Calculated properties

BeB2CN4 (P-6, No. 174) / Boltzmann equation in the hybrid HSE06+D3 (remark: relaxed again to a c axis 20% shorter than its try's) / ratio of maximum to minimum directional lattice thermal conductivity at 300 K from the Boltzmann transport equation with HSE06 86.58 / average fractional linewidth Γ/ω at T = 300 K from the HSE06 phonon BTE 0.58 % / lowest principal lattice thermal conductivity (LTC) at 300 K from an HSE06 phonon BTE calculation 2.00 W m⁻¹ K⁻¹ / κl,avg (HSE06, T = 300 K) 116.3 W m⁻¹ K⁻¹
Mg4CuAg3Sb4 (P-43m) / Boltzmann equation in the hybrid HSE06 (remark: without scattering by electrons; metallic, and in good metals electrons carry most of the heat; the lattice part leaves out scattering by electrons, so may be too high) / ratio of maximum to minimum directional lattice thermal conductivity at 300 K from the Boltzmann transport equation with HSE06 1.00 / lowest principal lattice thermal conductivity (LTC) at 300 K from an HSE06 phonon BTE calculation 2.45 W m⁻¹ K⁻¹ / average lattice thermal conductivity at 300 K from the Boltzmann transport equation (HSE06) 2.45 W m⁻¹ K⁻¹
Ni5Al6O14 (P-1, No. 2) / Boltzmann equation in the hybrid HSE06 (remark: without scattering by spins) / ratio of maximum to minimum directional lattice thermal conductivity at 300 K from the Boltzmann transport equation with HSE06 1.25 / lowest principal lattice thermal conductivity (LTC) at 300 K from an HSE06 phonon BTE calculation 12.37 W m⁻¹ K⁻¹ / κl,avg (HSE06, T = 300 K) 14.2 W m⁻¹ K⁻¹
MgNiO2 (I4_1/amd, No. 141) / Boltzmann equation in the hybrid HSE06 (remark: without scattering by spins) / ratio of maximum to minimum directional lattice thermal conductivity at 300 K from the Boltzmann transport equation with HSE06 1.03 / lowest principal lattice thermal conductivity (LTC) at 300 K from an HSE06 phonon BTE calculation 34.53 W m⁻¹ K⁻¹ / average lattice thermal conductivity at 300 K from the Boltzmann transport equation (HSE06) 35.26 W m⁻¹ K⁻¹ / κl,avg (HSE06, T = 300 K, grain size 20 nm) 7.1 W m⁻¹ K⁻¹
MgVO3 (Cmcm) / Boltzmann equation in the hybrid HSE06 (remark: without scattering by spins) / ratio of maximum to minimum directional lattice thermal conductivity at 300 K from the Boltzmann transport equation with HSE06 1.31 / lowest principal lattice thermal conductivity (LTC) at 300 K from an HSE06 phonon BTE calculation 12.79 W m⁻¹ K⁻¹ / κl,avg (HSE06, T = 300 K) 15.2 W m⁻¹ K⁻¹
LiVRuSi (P4/nmm, No. 129) / Boltzmann equation in the hybrid HSE06 (remark: without scattering by electrons) / ratio of maximum to minimum directional lattice thermal conductivity at 300 K from the Boltzmann transport equation with HSE06 4.88 / lowest principal lattice thermal conductivity (LTC) at 300 K from an HSE06 phonon BTE calculation 4.46 W m⁻¹ K⁻¹ / κl,avg (HSE06, T = 300 K) 16.0 W m⁻¹ K⁻¹
Sr3IrO6 (P2_1/c, No. 14) / Boltzmann equation in the hybrid HSE06 (remark: without scattering by spins) / ratio of maximum to minimum directional lattice thermal conductivity at 300 K from the Boltzmann transport equation with HSE06 1.21 / lowest principal lattice thermal conductivity (LTC) at 300 K from an HSE06 phonon BTE calculation 1.76 W m⁻¹ K⁻¹ / average lattice thermal conductivity at 300 K from the Boltzmann transport equation (HSE06) 1.95 W m⁻¹ K⁻¹ / κl,avg (HSE06, T = 300 K, grain size 50 nm) 1.4 W m⁻¹ K⁻¹